Calculated properties

LAK on r²SCAN geometries run on a-InZnO (In:Zn = 2:1), Zn atom (bonded to 4 O; 2.47 Å from the defect) at interstitial H (charge -1; as a hydroxyl; nearest metals Zn at 2.5 Å, In at 2.6 Å, In at 2.6 Å, Zn at 2.7 Å and In at 2.9 Å) (remark: such values missed their lab check; a learned potential made the glass; it may ionize in a larger cell; metals trap two of the electrons, and in HSE06 such forms are almost never as stable as charge +1; includes a lasting rearrangement of the glass) finished: ⁶⁷Zn quadrupolar coupling constant C_Q = 19.3 MHz
HSE06 ΔSCF on r²SCAN geometries run on cubic Y2O3 (space group Ia-3), F on O's site next to Hf on Y's site, charge 0, on the Y site with 6 O at 2.25 to 2.33 Å, atom: F with 4 Y at 2.28 to 2.44 Å and 5 O at 2.56 to 2.66 Å, part of the defect (remark: such values missed their lab check, which had only other elements) finished: F 1s core-level binding energy shift relative to substitutional F on the O site in charge state +1 = -1.71 eV
transition-state theory on RPBE with r²SCAN+rVV10's prefactor run on one adsorbed Ti atom on a (111)-oriented Pt substrate compressed by 3% along both in-plane directions (remark: not checked against measurements; only a scale, as the barrier is under 3 kT) finished: per-path rate constant for hopping in the lowest-barrier direction at 400 °C = 2.4e+11 s⁻¹
ωB97M-V//r²SCAN+rVV10 with a CCSD(T) cluster correction run on amorphous SiO2 with an areal OH density of 4.1 groups/nm², reaction O-H* + O-Sb(OEt)2* → (O)2Sb(OEt)* + EtOH (later ligand exchange; following O-H* + Sb(OEt)3 → O-Sb(OEt)2* + EtOH; the grafted Sb is bonded to one O of the surface), 1.45 nm² cell (remark: r2SCAN+rVV10 missed its lab check on barriers; one patch of a glass that a learned potential made) finished: forward activation energy = 0.84 eV, E_b,rev referenced to the adsorbed products = 0.14 eV, overall activation energy, largest rise from any state to a later one, with desorption included = 0.84 eV
r²SCAN molecular dynamics run on initially clean Mo(110) surface with F at a coverage of 4.8 × 10¹⁴ cm⁻², recoil ejection of MoF2 from the surface, kick along the outward normal to the group MoF2 as a whole with ligands that it shared with its neighbours, which has 10 Mo-Mo and 4 F-Mo bonds to the surface and whose Mo lies 1.37 Å below the highest atom, 0.84 nm² cell at 0 K, one trajectory after a recoil of 10.04 eV finished: normal kinetic energy of MoF2 at 14.84 fs = 8.20 eV, normal kinetic energy of MoF2 at 30.23 fs = 5.74 eV, normal kinetic energy of MoF2 at 50.04 fs = 4.17 eV, normal kinetic energy of MoF2 at 69.48 fs = 3.28 eV, normal kinetic energy of MoF2 at 95.64 fs = 2.25 eV, normal kinetic energy of MoF2 at 125.06 fs = 1.61 eV
r2SCAN run on amorphous Ga-Zn oxide (Ga:Zn = 1:5), O atom (bonded to 1 Ga and 3 Zn; 2.68 Å from the defect) at an O vacancy holding two H (charge 0; as two H on metals; the missing O was bonded to 2 Ga and 1 Zn; nearest metals Ga at 1.8 Å, Zn at 2.0 Å, Ga at 2.8 Å, Zn at 3.2 Å and Zn at 3.3 Å) (remark: not checked against measurements; a learned potential made the glass; includes a lasting rearrangement of the glass; with the core hole its sign may differ) finished: initial-state chemical shift of the O 1s binding energy from its mean in the defect-free film = 0.18 eV, initial-state chemical shift of the O 1s XPS binding energy from the same atom's defect-free value = -0.25 eV
HSE06 + transition-state theory with r²SCAN prefactors run on interstitial H in amorphous In-Ga-Zn oxide (In:Ga:Zn = 10:1:1), 177-atom sample no. 1 (remark: a learned potential made the glass; the activation energy is too high, to judge by measurements) finished: lg(D / cm² s⁻¹) at 100 °C for q = +1 = -22.4, lg(D / cm² s⁻¹) at 200 °C for q = +1 = -17.8, lg(D / cm² s⁻¹) at 300 °C for q = +1 = -14.9, lg(D / cm² s⁻¹) at 400 °C for q = +1 = -12.7
r²SCAN ΔSCF on HSE06 geometries run on Al2SiO5 on GaN(0001), N atom (bonded to 3 Ga at 1.90 to 1.92 Å and 1 Al at 2.06 Å; 3.3 Å from the defect's centre; 1.0 Å into the GaN from the interface at the N face (000-1) of GaN) at an N dangling bond (backed by three Ga) with S in place of the N (charge 0; 0.6 Å into the GaN from the interface at the N face (000-1) of GaN) in a stack (remark: atoms' shifts narrowly missed their lab check; one small model of the interface) finished: ΔE_B(N 1s) with respect to the mean E_B inside the GaN without the defect = -0.64 eV
HSE06 run on Mg on B's site beside a vacancy of N in free-standing monolayer h-BN (remark: depends on the cell's size; a lower bound, as the guest's own compounds aren't counted; not checked against measurements) finished: neutral defect formation energy under B-rich conditions, with μ_Mg referenced to hcp Mg = 5.52 eV, neutral defect formation energy under N-rich conditions, with μ_Mg referenced to hcp Mg = 5.52 eV
r²SCAN+rVV10 with HSE06 band edges run on zinc-blende CdTe (space group F-43m), interstitial Ti (remark: a lower state may be missing; a charge may not be stable; a further charge may be stable) finished: most positive thermodynamically stable charge state = 3 e
r2SCAN run on interstitial H near the interface of HfO2/SiO2 on Si(001), 1.3 Å into the amorphous SiO2 from interface 1, the upper (001) face of Si against SiO2, bonded to 1 Si at charge +1, bonded to 1 Si at charge -1 (remark: one site in one model; a metastable level in HSE06; its rebonding leaves an atom further out short of a bond; not converged with the cell's size; the same calculation in HSE06 missed its lab check) finished: +1/0 trap level above the silicon valence band edge = 0.17 eV
r²SCAN+rVV10//rev-vdW-DF2 run on reaction Al(N(CH3)2)2(acac)* → Al(N(CH3)2)(acac)* + N(CH3)2* on Al-terminated NiAl(100), acac: acetylacetonate (remark: this method puts whole depositions too far uphill) finished: reaction energy for separately adsorbed reactants and products = -0.31 eV
HSE06 run on an In vacancy near the interface of Al2O3 on In-terminated InP(001), 3.5 Å into the InP from interface 1, the upper cation-terminated (001) face of InP against Al2O3, at a site bonded to 4 P (remark: one site in one model; the defect moves or rebonds away from this site; includes a wider rearrangement of the stack; this method missed its lab check) finished: effective correlation energy U_eff at charge state 0 = 0.10 eV, effective correlation energy U_eff at charge state -1 = 0.34 eV
binary-encounter-Bethe (BEB) theory on G0W0 levels//ωB97X-D3(BJ) run on gaseous ZnCl(OCH2CF3), name: chloro(2,2,2-trifluoroethoxo)zinc (remark: not checked against measurements) finished: electron energy at the ionization cross section maximum = 100 eV
r2SCAN run on tetragonal rutile tin dioxide, nickel substituting for tin (NiSn), in its lowest form at each charge (remark: the spin is unsure; not checked against measurements) finished: (0/−1) defect level above the top of the valence band = 1.18 eV, d(E_T − E_V)/dp, 0/-1 level = 38 meV/GPa, pressure coefficient of E_C − ε(0/-1) = 16 meV/GPa
r2SCAN run on cubic ZnS (F-43m) containing 8.0×10²⁰ cm⁻³ substitutional Al on Zn sites (3.12% site fraction), periodic array of neutral dopants, at the undoped r2SCAN lattice, site symmetry -43m (remark: not checked against measurements) finished: average Al nearest-neighbor distance = 2.277 angstrom, Al off-centering distance = 0.00 angstrom, mean nearest-neighbour distance at the substitution site in the pristine host = 2.334 angstrom
rev-vdW-DF2 run on pristine Ta(110), ordered monolayer of the carboxylic acid C12H24O3 (R-COOH → RCOO* + ½ H2, R = 11-hydroxyundecyl) (remark: this kind of calculation missed its lab check; at one density or more, a carboxylate has bent over, and binds through its carbon too) finished: surface coverage that minimizes the energy per molecule (out of 3.72, 4.35 and 5.21) = 3.72 molecules/nm²
PBEsol run on one adsorbed Mn atom on a (110)-oriented Cu substrate compressed by 3% along both in-plane directions (remark: the same calculation in r2SCAN+rVV10 missed its lab check on metal adatoms) finished: adatom binding energy relative to the free atom (negative = bound) = -3.382 eV
HSE06 on r²SCAN+rVV10 geometries run on wurtzite GaN with Mg on 16.7% of the cation sites and Ti on 16.7% of the cation sites, (0001) film at 0% biaxial strain, one quasi-random Ga32Mg8Ti8N48 cell, uniform polarization reversal through the layered hexagonal structure finished: calculated energy gap (at the transition state) = 2.19 eV
r²SCAN+rVV10 run on five-coordinate site of ScF3(100), ligand transfer F* + Hacac → acac* + HF, which hands acac to a top Sc atom (originally bonded to 5 F), 1.62 nm² cell (remark: not checked against measurements) finished: energy of the most stable bound state found, relative to the separated reactants = -2.27 eV, E(separated products) − E(most strongly bound state found) = 1.41 eV
dielectric-dependent r²SCAN hybrid on r²SCAN geometries run on boron arsenide (space group F-43m), interstitial Li at the core of the 30° Shockley partial dislocation with As core atoms, Burgers vector 1/6⟨112⟩, line along ⟨110⟩, glide plane (111), core structure: glide set, with its core atoms paired along the line, one defect per 13.5 Å of line (remark: the same calculation in r2SCAN missed its lab check in Si; the core shifts or is rebuilt, so it depends on the defects' spacing; includes the potential of a charged line, which depends on the cell) finished: defect–dislocation binding energy at midgap E_F, q = -1 at the core and q = +1 in the bulk, positive for attraction = 1.09 eV
r2SCAN run on cobalt (space group P6_3/mmc), in uniaxial strain normal to (0001), lateral lattice held (remark: past the first instability in PBEsol) finished: Cauchy stress at 12% tensile strain = 28.5 GPa, Cauchy stress at 15% tensile strain = 31.1 GPa, Cauchy stress at 18% tensile strain = 32.6 GPa, Cauchy stress at 21% tensile strain = 34.3 GPa, Cauchy stress at 24% tensile strain = 35.7 GPa, Cauchy stress at 27% tensile strain = 36.7 GPa
B3LYP-D4/C-PCM run on first transition state in the aqueous cleavage of the Si-N bond of Si(CH3)2(NH2)-NHSiH3 (a cluster model of SiCN) by two HF, 3 further explicit waters, etchant at 1 mol/L, its parts already together, associative path; at this point: Si-F forms and H transfer finished: d(Si–N) for the bond to the leaving group = 1.748 angstrom, magnitude of the unstable-mode frequency = 121 cm^-1, length of the forming Si–F bond = 2.362 angstrom, entering group–reaction centre–leaving group angle = 80 deg
r2SCAN run on monoclinic Hf0.75Zr0.25O2 (P21/c) alloyed with Ge at 6.25% of the metal sites, stress-free, one quasi-random Hf23Zr7Ge2O64 cell (remark: not checked against measurements) finished: average high-frequency dielectric constant ε_∞ = 4.59